Computed values

We ran PET-OMat-S (machine-learned potential) on tetragonal Li₃Cl₂I (space group I4/mmm, No. 139) and found that its V/N is 21.0 Å^3/atom.
We ran LDA on A15 trimolybdenum silicide (space group Pm3̄n, No. 223) and found that its electronic density of states near the Fermi level (within about 0.4 eV) is 0.490 states/eV per atom.
We ran PBE on a substitutional N impurity at the O site (N_O) (site 1 of 3) in monoclinic cadmium pyrovanadate (Cd₂V₂O₇) (space group C2/m, No. 12) (1 out of 21) and found that its substitution energy is 4.80 eV.
When the (11-20) surface of millerite (NiS) (space group R3m) (9.4 Å film) is calculated with PBEsol, the electronic density of states near the Fermi level (within about 0.2 eV) is 0.475 states/eV per atom.
We ran GFN1-xTB (tight binding) on monoclinic SnSi₅ (space group P2₁/m, No. 11) and found that its V/N is 23.3 Å^3/atom.
When monoclinic HgCd₂Mg₂Te₅ (space group C2, No. 5) is calculated with r2SCAN, the CBM effective mass is 0.14 m_0.
When a (110) slab of L10 PtNi (space group P4/mmm, No. 123) (5.7 Å thick) is calculated with PET-OMat-S (machine-learned potential), the surface energy is 2.17 J m⁻².
We ran r2SCAN on a (110) slab of copper (Cu) (thickness ≈ 9 Å, Ni substituted for the outermost Cu) and found that its work function is 4.44 eV.
When a (001) slab of Au₂Ti (thickness: approx. 13 Å) is calculated with PBEsol (remark: doubtful: the cells may be in different spin or electronic states, so their differences needn't come from the stated change), the degree of spin polarisation around EF is -6.19 %.
We ran MACE-MPA-0+D3(BJ) (machine-learned potential) on trigonal GaInSc₂O₆ (space group P3̄m1, No. 164) and found that its V/N is 12.4 Å^3/atom.
When a (100) slab of monoclinic Al₆Co₂RhRu₃ (space group P2/m, No. 10) (6.2 Å thick) is calculated with r2SCAN, the theoretical band gap is 0.00 eV.
We ran PBE on a 2D slab of Hf₃S₃Te₂Se and found that its ionization potential (IP) is 5.01 eV.
When a neutral vacant Hf site (Va_Hf) in trigonal Zr₂HfCN₂ (space group P3m1, No. 156) (relative to the pure elements, supercell of 24 atoms) is calculated with PBEsol (remark: doubtful: it includes the strain energy of another functional's geometry), the ΔEf is 5.93 eV.
We ran PET-OMat-S (machine-learned potential) on a substitutional Lu impurity at the La site (Lu_La) in rhombohedral LaRbS₂ (space group R3̄m, No. 166) (1 out of 7) and found that its substitution energy is 0.42 eV.
We ran r2SCAN on Ga substituting for Sn in SnSi3Ge4 (space group P-43m) (1 in 4) and found that its lattice parameter a is 5.658 angstrom, its doped-site bond distance d_avg, averaged over the 4 nearest neighbours is 2.417 angstrom and its relative change in volume per atom is -1.491 %.
When monoclinic Al₄Cu₃ (space group C2/m, No. 12) is calculated with PBE, the electronic density of states near the Fermi level (within about 0.2 eV) is 0.345 states/eV per atom.
We ran PET-OMat-S (machine-learned potential) on triclinic Ga₄In₂P₃As₃ (space group P1, No. 1) and found that its K0 is 61 GPa.
We ran PBEsol on the (11-20) surface of Mg2LaTaO6 (space group R-3) (5.6 Å film) and found that its ionization potential (IP) is 5.97 eV.
When HfTi2ZrO8 (space group P422) is calculated with PBEsol, the ΔHf is -3.36 eV atom⁻¹.
When Ga substituting for Sn in β-Sn3N4 (space group P63/m) (1 in 12) is calculated with PBE (remark: doubtful: the cell isn't fully relaxed), the total spin moment per cell is 0.634 μB and the largest on-site spin moment is 0.179 μB.
When a (112̄0) slab of alpha-germanium(II) telluride (space group R3m, No. 160) (8.4 Å thick) is calculated with r2SCAN, the ionization potential (IP) is 4.92 eV.
When V substituting for Ti in Na2CuTiS4 (space group P-6m2) (1 in 4) is calculated with PET-MAD-S 1.6 (machine-learned potential), the substitution energy is 1.17 eV.
We ran PBE on L10 PdNi and found that its electronic density of states near the Fermi level (within about 0.2 eV) is 1.577 states/eV per atom, its mean Fermi speed is 2.916 10⁵ m/s, its degree of spin polarisation around EF is -74.18 % and its largest on-site spin moment is 0.776 μB.
We ran rev-vdW-DF2 on a (110) slab of tetragonal Ru₂TaTi (space group P4/mmm, No. 123) (8.7 Å thick) and found that its electronic density of states near the Fermi level (within about 0.2 eV) is 0.688 states/eV per atom.
When monoclinic AlInO₃ (space group Cc, No. 9) is calculated with PBEsol+D3(BJ) (remark: doubtful: it includes the strain energy of another functional's geometry), the ΔHf is -2.24 eV atom⁻¹.
When a neutral Al vacancy (site 2 of 2) in In3Al2P2As3 (space group Cm) (30-atom cell) is calculated with r2SCAN, the average outward relaxation of the first-neighbor shell around the defect is -0.060 angstrom and the maximum host-atom displacement is 0.291 angstrom.
We ran LDA on a 2D slab of 2H-gallium monosulfide (thickness 1 layer) and found that its E_vac − E_CBM is 4.04 eV.
When a (100) slab of monoclinic AlScYN₃ (space group C2/m, No. 12) (9.6 Å thick) is calculated with LDA (remark: doubtful: it includes the strain energy of another functional's geometry), the surface energy is 2.45 J m⁻².
We ran PBE on a (0001) slab of rhombohedral GST-124 (GeSb₂Te₄) (space group R3̄m, No. 166) (12.9 Å thick) and found that its E_vac − E_CBM is 3.87 eV.
We ran PBE+D3(BJ) on a (101̄0) slab of wurtzite gallium monophosphide (6.7 Å thick) and found that its ionization potential (IP) is 5.33 eV. As measured, GaP (F-43m) has an ionisation energy of 6.01 eV.
When monoclinic VTiHf₂Si₈ (space group Cm, No. 8) is calculated with PET-MAD-S 1.6 (machine-learned potential), the G_VRH is 93.23 GPa and the Young's modulus (Voigt–Reuss–Hill average) is 227.6 GPa.
We ran PBEsol on orthorhombic Cd₄Mg₄S₄TeSe₃ (space group Imm2, No. 44) and found that its V/N is 26.0 Å^3/atom.